First-principles data

Q: What does DFT (PBEsol) give for a (112̄0)-cut slab of AlInSc₄ (about 7 Å thick)?
A: The work function Φ is 3.88 eV.

Q: What does r2SCAN meta-GGA give for the Rh₂BaB₂(101) surface (I4/mmm, tetragonal) (11.0 Å film)?
A: The work function Φ is 3.81 eV.

Q: What does r²SCAN+D3(BJ) give for a sheet of V2MoSe6 (C2/m) (2 layers)?
A: The work function Φ is 5.32 eV.

Q: What does HISS give for the (101) surface of ZrCo2Ni4 (I4/mmm) (11.0 Å film) (remark: doubtful)?
A: The work function Φ is 4.18 eV.

Task: estimate the DFT-LDA result for a (110)-cut slab of Ag₇Pt₃ (about 9 Å thick ({111} on the underlying cubic axes)).
Answer: work function Φ 5.20 eV

Q: What does TM give for the (11-20) surface of Ni2CuAl2 (P3m1) (7.9 Å film)?
A: The work function Φ is 4.68 eV.

Q: What does HSE12s give for the IrB₂(100) surface (Pmmn, orthorhombic) (7.8 Å film)?
A: The work function Φ is 5.22 eV.

Q: What does WC give for the CuAu₃(101̄0) surface (R3̄m, rhombohedral) (8.2 Å film)?
A: The work function Φ is 4.99 eV.

Q: What does SG4 give for the (11-20) surface of CrMoCN (P-3m1) (4.1 Å film)?
A: The work function Φ is 4.17 eV.

Q: What does r2SCAN meta-GGA give for the Ta₂Zr(101̄0) surface (P6₃/mmc, hexagonal) (14.4 Å film)?
A: The work function Φ is 3.85 eV.

Task: estimate the rev-vdW-DF2 result for the In₂Pd₄ZrHf(112̄0) surface (P6̄m2, hexagonal) (11.2 Å film).
Answer: work function Φ 4.55 eV

Task: estimate the DFT (PBEsol) result for the NiPtCo₄Fe₄(010) surface (Amm2, orthorhombic) (3.6 Å film).
Answer: work function Φ 4.78 eV

Q: What does r2SCAN meta-GGA give for the BiSrBaF₂(100) surface (I4mm, tetragonal) (4.1 Å film)?
A: The work function Φ is 3.55 eV.

Task: estimate the DFT (PBEsol) result for the (100) surface of BaZnAlSi2 (I-4m2) (4.4 Å film).
Answer: work function Φ 3.37 eV

Q: What does DFT-LDA give for the BiAu₂BaSb(100) surface (P4/nmm, tetragonal) (9.9 Å film)?
A: The work function Φ is 3.79 eV.

Task: estimate the BLYP result for a (001)-cut slab of RhNb (about 11 Å thick, with Zr for the outermost Nb).
Answer: work function Φ 3.67 eV